Computed values

PBEsol on HSE06 geometries run on cubic diamond (C), substitutional hafnium impurity (Hf_C), charge -1, spin 1/2, about D2d symmetry, nucleus: C with 3 C at 1.49 Å and 1 Hf at 1.92 Å, 1.92 Å from the atom with the most spin, mean of 4 alike finished: A_iso(¹³C) = -6.16 MHz, dipolar part of the ¹³C hyperfine interaction, (A∥ − A_iso)/2 = -0.41 MHz, Voronoi spin population of the atom = 0.022 electrons
PBEsol on HSE06 geometries run on wurtzite AlN (space group P6_3mc, hexagonal), calcium–zinc defect pair (Ca_Al–Zn_Al), charge +1, spin 3/2, about Cs symmetry, nucleus: Al with 4 N at 1.86 to 1.90 Å, 1.9 Å from the atom with the most spin, mean of 2 alike, the higher in isotropic coupling's size of 2 such (remark: a state with opposed spins is lower; the ground state is unsure) finished: quadrupole coupling constant C_Q(²⁷Al) = 4.53 MHz, Voronoi spin population of the atom = -0.001 electrons
DLPNO-CCSD(T)/CBS//B3LYP-D4 plus ωB97M-V/SMD solvation with no outer waters and a literature proton hydration energy run on aqueous-phase deprotonation step [Pd(SO4)(H2O)3] → [Pd(SO4)(OH)(H2O)2]⁻ + H⁺, ligand, in any protonation state: sulfate (remark: the same calculation in ωB97M-V/SMD missed its lab check; the method's mean absolute error on like measurements is 4.4 log units) finished: acidity constant pK_a at 25 °C = 4.0
r²SCAN ΔSCF on r²SCAN+rVV10 geometries run on fluorinated bixbyite Y2O3(111), with 3.1 bridging F per nm², O atom (in C5H7O2; bonded to C, and to 2 Y of the surface) of reacted acetylacetone (enol) (split into C5H7O2 (on Y) and H (on O)), coverage 0.52 per nm² (remark: its lab check passed, but had no case like this; other products may be lower) finished: E_B(O 1s) (adsorbate-free surface E_vac = 0, calibrated to one experimental line) = 536.50 eV, O 1s chemical shift referenced to the substrate's own O 1s line = 2.53 eV, O 1s core-level shift excluding final-state screening, relative to the same line of the substrate = 1.86 eV, ΔBE_final(O 1s) vs. substrate peak = 0.67 eV
r²SCAN with a full core hole run on amorphous multicomponent oxide with In, Ga and Zn cations in a mole ratio of 1:3:6, O atom (of a hydroxyl; neighbours Zn at 1.98 Å (which has 4 O), Zn at 2.05 Å (4 O), Zn at 2.08 Å (4 O); H at 0.997 Å; 1.0 Å from the defect) at interstitial H (charge +1; as a hydroxyl; nearest metals Zn at 2.4 Å, Zn at 2.4 Å, Zn at 2.5 Å, Ga at 2.6 Å and Zn at 2.6 Å) (remark: such values missed their lab check; a learned potential made the glass) finished: ΔE_onset (O K-edge XAS, relative to the same atom without the defect) = 1.74 eV, centre-of-gravity shift of the O K-edge absorption spectrum with respect to the same atom in the defect-free cell = 1.34 eV
r²SCAN ΔSCF on r²SCAN+rVV10 geometries run on clean Ru(0001), surface Ru atom (bonded to H and 9 Ru, and to C of the adsorbate; level with the adsorbate-free surface's top heavy atom; one of 4 alike) beside intact adsorbed HfCp2Me2, θ = 0.99 nm⁻² (remark: its lab check passed, but had no case like this; partly dissociated, with a bond stretched by over 18%) finished: Ru 3d5/2 binding energy (referenced to the Fermi level, calibrated to one measured line) = 279.74 eV, Ru 3d5/2 chemical shift referenced to the substrate's own Ru 3d5/2 line = -0.26 eV, Ru 3d5/2 core-level shift excluding final-state screening, relative to the same line of the substrate = -0.22 eV, ΔBE_final(Ru 3d5/2) vs. substrate peak = -0.04 eV
PBE0-D3(BJ)//ωB97X-D3(BJ) run on the gas-phase dissociative ionization e⁻ + SiMe2(NMe2)2 → SiMe2(NMe2) + NMe2⁺ (rearranged) + 2 e⁻ (remark: not checked against measurements) finished: thermodynamic threshold (T = 0 K) = 9.76 eV
ωB97M-V//ωB97X-D3(BJ) run on gas-phase insertion MoH2(EtCp)2 + SiF2 → MoH(SiHF2)(EtCp)2 (remark: this method missed its lab check on activation energies; part of the path wasn't followed, so the barrier may be higher) finished: enthalpy of the singlet transition state relative to the separated reactants at 298 K = 34.7 kJ/mol
HSE06 on r²SCAN geometries run on amorphous In-Ga oxide (In:Ga = 1:5), Ga atom (neighbours O at 1.89, 1.92, 1.97, 1.99 and 2.25 Å; nearest metal Ga at 2.76 Å; 1.4 Å from the defect) at an O vacancy with one H 3.3 Å away (charge 0; as H on metal; the missing O was bonded to 3 Ga; the metals nearest to the vacant site are Ga at 1.4 Å, Ga at 1.8 Å, Ga at 2.2 Å, Ga at 3.2 Å and Ga at 3.6 Å) (remark: not checked against measurements; a learned potential made the glass; this method's Ga and In couplings were 30 to 70% too small in two measured radicals; the isotropic part lacks core polarization; this form is never the stable one in HSE06) finished: ⁶⁹Ga isotropic hyperfine coupling constant = 421 MHz, principal ⁶⁹Ga hyperfine coupling constant of smallest magnitude = 388 MHz, principal ⁶⁹Ga hyperfine coupling constant of intermediate magnitude = 392 MHz, largest-magnitude principal value of the ⁶⁹Ga hyperfine tensor = 484 MHz
r²SCAN+rVV10 run on polar orthorhombic (Pca21) HfO2 with Er on 6.25% of the cation sites and compensating vacancies on 1.56% of the O sites, (001) film at +2% biaxial strain, one quasi-random Hf30Er2O63 cell, uniform polarization reversal with the polar and spacer layers swapping roles (remark: not checked against measurements) finished: end-point energy difference of the switching path (final minus initial) at fixed dopant arrangement = 8.7 meV per formula unit, switched charge density along c divided by two (P_s) = 42.2 μC/cm2
RPBE on r²SCAN geometries run on HfN (space group Fm-3m, cubic), vacancy-assisted chromium migration, substituting for Hf, as a complex with a vacant Hf site (remark: not checked against measurements) finished: solute–vacancy binding energy (positive = attractive) = 0.19 eV
a mean-field microkinetic model on r²SCAN+rVV10//rev-vdW-DF2 (worse than guessing on published processes) run on thermal ALD of NiAl on Al-terminated NiAl(100) from NiCp(NO), then AlH3(N(CH3)3), doses: 10 Pa for 2 s then 100 Pa for 10 s, with 5 s purges (remark: this model missed its lab check; growth from the precursor alone may be false; the precursor already loosens a ligand as it lands; the model has no sink for the precursor's carbon, so any that stays limits growth; saturation is unsure, as dense layers rebuild the surface; no growth of NiAl, with solid Al2O3 favoured; that may be false, as this functional puts deposition too far uphill; the co-reactant alone keeps depositing its own metal; not yet steady) finished: net Al deposition per ALD cycle at 100 °C = 0.13 atoms/nm², net Ni deposition per ALD cycle at 100 °C = 0.00 atoms/nm²
DD-PBE0 on HSE06 geometries run on GaInO4Zn (space group No. 10), technetium atom occupying a gallium lattice site, Ga and Zn ordered in rows, charge 0, spin 2, about Cs symmetry finished: spin population summed over all Ga atoms = 0.03 electrons, spin population summed over all In atoms = 0.01 electrons, spin population summed over all O atoms = 0.68 electrons, spin population summed over all Tc atoms = 3.22 electrons, spin population summed over all Zn atoms = 0.05 electrons
RPBE run on Ti_3 cluster on the clean RuAl(110) surface, lowest total energy among the structures sampled, no cluster-surface reaction (remark: the same calculation in r2SCAN+rVV10 missed its lab check) finished: −E_form per atom of the adsorbed cluster, relative to isolated adatoms (positive = stable) = -0.23 eV, E_detach (one atom to an isolated adatom) = -0.46 eV, energy per atom above the bulk-metal reference = -0.33 eV, average binding energy per atom of the supported cluster, free-atom reference (positive = bound) = 5.14 eV
r²SCAN ΔSCF on HSE06 geometries run on Si3N4/Al0.25Ga0.75N stack with interfaces on the polar Al0.25Ga0.75N faces, Al atom (bonded to 3 N at 1.76 to 1.89 Å; 2.2 Å from the defect's centre; 1.0 Å into the Al0.25Ga0.75N from the interface at the N face (000-1) of Al0.25Ga0.75N) at an N vacancy (charge +3; 3.3 Å into the Al0.25Ga0.75N from the interface at the N face (000-1) of Al0.25Ga0.75N) in a stack (remark: atoms' shifts narrowly missed their lab check; one small model of the interface; the frozen core made Al's shifts 12% off in test molecules; not converged with the cell's size) finished: Al 2p core-level shift (CLS) from the mean binding energy inside the Al0.25Ga0.75N in the absence of the defect = 1.07 eV
RPBE on rescaled r²SCAN geometries run on Ir (space group Fm-3m, cubic), free-standing [111] nanowire (d = 1.52 nm), 85-atom repeat unit finished: Fermi-level DOS per atom = 1.21 states/(eV atom)
ωB97X-D3(BJ) run on transition state of the gas-phase abstraction Sc(Me-amd)Cp2 + OH → Sc(CH3NC(CH2)NCH3)Cp2 + H2O, doublet path; Me-amd: N,N'-dimethylacetamidinate finished: r_C–H (breaking bond) = 1.21 angstrom, C-H Mayer bond order (breaking bond) = 0.69, r_O–H (forming bond) = 1.34 angstrom, MBO(O···H) for the bond being formed = 0.34
ωB97M-V/SMD//B3LYP-D4 run on the aqueous cleavage of the Ge-O bond of Ge(GeH3)3-OGeH3 (a cluster model of germanium's native oxide) by F⁻, 3 further explicit waters, etchant at 1 mol/L, associative path (remark: this method missed its lab check) finished: relative electronic energy of the pre-reactive complex (separated reactants set to zero) = -39.8 kJ/mol, ΔE_elec of the intermediate (adduct) vs. separated reactants = -26.9 kJ/mol, electronic energy of the post-reaction complex with respect to the separated reactants = -17.4 kJ/mol
HSE run on silicon vacancy near the interface between SiO2 and Si0.75Ge0.25(110) strained to the Si lattice, 6.5 Å from interface 2 on the Si0.75Ge0.25 side, at a site with 2 Ge and 2 Si nearest neighbours (remark: one site in one model) finished: net spin moment of the cell at charge +2 = 0.00 μ_B, shortest distance between neighbouring atoms across the vacancy, Si-Ge, charge state +2 = 3.63 angstrom
ωB97X-D3(BJ) run on product complex of the gas-phase I/acac exchange between Ni(acac)2 and SiH2I2, giving Ni(acac)I + SiH2IOC(CH3)(CHC(CH3)(O)), triplet; acac: acetylacetonate finished: length of the additional Ni-I bond between the two reactants = 2.62 angstrom, Mayer bond order (MBO) of the additional Ni–I bond linking the reactants = 0.61, net Hirshfeld charge on the first reactant moiety = 0.21 e, spin density summed over the first reactant's atoms = 1.84
LDA run on Be-Zr co-doped wurtzite AlN with 12.5% Be and 12.5% Zr on the cation sites, zero stress, single Al36Be6Zr6N48 SQS, homogeneous polarization switching via the nonpolar h-BN-like phase (remark: the same calculation in r2SCAN+rVV10 missed its lab check; real films switch at far lower fields) finished: forward-switching intrinsic E_c, from the steepest gradient of the energy–polarization path = 17.2 MV/cm, ideal coercive field from the steepest point of the switching energy profile, backward = 17.3 MV/cm
HSE06-D3(BJ)//r²SCAN+rVV10 run on hydroxylated α-cristobalite SiO2(101) with 4.9 single silanols per nm², reaction O-SiHMe2* + O3 → O-SiHMe(OOOMe)* (oxidant's insertion; following O-H* + SiH2Me2 → O-SiHMe2* + H2; the grafted Si is bonded to one O of the surface), surface supercell of 1.63 nm² (remark: not checked against measurements; other bonds change too) finished: energy change on going from the separated reactants to the product = -3.03 eV
PBEsol ΔSCF on r²SCAN+rVV10 geometries run on clean TiN(100) surface, Si atom (in H6NSi2; bonded to 3 H and N; one of 2 alike) of the adsorbed product of the step SiH3(NSi2H6) → SiH3* + NSi2H6*, θ = 0.86 nm⁻² (remark: not checked against measurements; the program warned about the relaxation's electronic state; the product may have lower forms) finished: vacuum-referenced Si 2p3/2 BE shift (adsorbate-free substrate's work function added) from the gas-phase SiH3(NSi2H6) value for Si with bonds to 3 H and N = -2.68 eV
LAK with a full core hole on r²SCAN geometries run on non-crystalline In-Zn oxide of metal composition In:Zn = 1:1, O atom (neighbours Zn at 1.93 Å (which has 4 O), Zn at 2.04 Å (4 O), In at 2.21 Å (5 O), In at 2.47 Å (6 O); 2.46 Å from the defect) at an O vacancy (charge 0; the missing O was bonded to 2 In and 2 Zn; nearest metals Zn at 1.7 Å, In at 1.8 Å, In at 2.1 Å, Zn at 2.3 Å and Zn at 3.0 Å) (remark: such values missed their lab check; a learned potential made the glass) finished: ΔE_onset (O K-edge XAS, relative to the same atom without the defect) = -0.14 eV, centre-of-gravity shift of the O K-edge absorption spectrum with respect to the same atom in the defect-free cell = -0.17 eV
r²SCAN run on extra Sc atom in hydrogenated amorphous silicon carbide (SiC:H) with 42% H, average of the lowest-energy sites of the cells (remark: not checked against measurements; the glass is a bond-switching model; charge or spin leaves the guest in some cells) finished: trap level E_t − E_v (+/0) = 1.35 eV
DD-PBE0 on HSE06 geometries run on MgO (space group Fm-3m, cubic), gallium–sodium defect pair (Ga_Mg–Na_Mg), charge -1, spin 1/2, about C2v symmetry, nucleus: Mg with 6 O at 2.05 to 2.11 Å, 4.24 Å from the atom with the most spin, mean of 2 alike (remark: this charge is never the stable one) finished: ²⁵Mg NQCC = -2.36 MHz, Voronoi spin population of the atom = 0.009 electrons
r²SCAN run on interstitial Y in porous organosilicate glass (SiCOH) (methyl:Si ratio 2:3), q = +2, midgap Fermi level, mean over the most stable site in each supercell (remark: not checked against measurements; the glass is a bond-switching model) finished: solution energy relative to bulk Y = 1.10 eV, E_sol vs. isolated Y atom = -3.01 eV
ωB97X-D3(BJ) run on gaseous CrCp(OH)⁻, sextet, anion of: (cyclopentadienyl)(hydroxo)chromium finished: Hirshfeld charge on Cr = 0.09 e, Hirshfeld charge of the cyclopentadienyl ligand = -0.62 e, Hirshfeld charge on the OH ligand = -0.48 e, integrated spin density on the Cr atom (Hirshfeld partitioning) = 4.62, Hirshfeld spin population ρ_s(Cp) = 0.27, Hirshfeld fragment spin population ρ_spin of the hydroxo ligand = 0.10
harmonic transition-state theory on RPBE//rev-vdW-DF2 run on SiH2Cl2* → SiHCl2* + H* on the Si-terminated NbSi2(10-12) surface with 3.9 N(CH3)2/nm² preadsorbed, A = 1.53 nm² (remark: an adsorbed state may be short-lived; it may split as it lands; the surface itself rearranges; the layer rearranges into a higher form than its reference, and a lower one may exist; getting through the layer probably has a higher barrier; the reactant is unbound in this method, so this means little) finished: base-10 logarithm of the forward reaction rate constant in s⁻¹ at 200 °C = 1.3, base-10 logarithm of the forward reaction rate constant in s⁻¹ at 300 °C = 3.0, base-10 logarithm of the forward reaction rate constant in s⁻¹ at 400 °C = 4.3
one-shot HSE06 on r²SCAN+rVV10 orbitals and geometries run on freestanding (001)-oriented ZrO2 thin film 6 cation layers thick, cut from the ferroelectric orthorhombic Pca2_1 phase, c-axis polarization, per 27 Å² cell: 1 extra F⁻ on the positive side, 1 extra H⁺ on the negative side (remark: not checked against measurements; rough, as the bare film leaves this phase) finished: HF adsorption energy per pair of charges placed on the faces, relative to the clean slab (negative if exothermic) = -0.668 eV
r²SCAN-D4/SMD//B3LYP-D4 run on aqueous oxidation of the Si-Si bond of SiF3-SiH2BH3⁻ (a cluster model of boron-doped silicon) by H2O2, multistep oxidation in 1 M etchant with 3 extra explicit solvent waters (remark: this method missed its lab check; in ωB97M-V/SMD it lies below a neighboring minimum, so is no barrier from that side) finished: relative Gibbs energy of TS1 (Si-O bond forming and H transfer, 25 °C, separated reactants taken as zero) = 38.8 kJ/mol
GGA-PBEsol run on NH2/NH-terminated β-Si3N4(0001) (6.0 NH2 nm⁻², 6.0 NH nm⁻²), band of the rock of CH3 bonded to N (the lower in wavenumber of 2 such; 2 modes per cell) at the reacting site before the step N-Hf(NH2)(NEtMe)2* + NH3 → N-Hf(NH2)2(NEtMe)* + HNEtMe (earlier: Hf(NEtMe)4 binds at N-H and loses NEtMe as HNEtMe, then NH3 replaces the grafted group's NEtMe with NH2, releasing HNEtMe), simulation cell of 1.5 nm² (remark: not checked against measurements; rough, from few k-points) finished: IR band intensity per simulation cell (sum over both field directions parallel to the surface) = 7.9 km/mol